Simulation summary

[r2SCAN meta-GGA] hexagonal ThFeCo3Ir (#187): ΔE_f = -0.16 eV atom⁻¹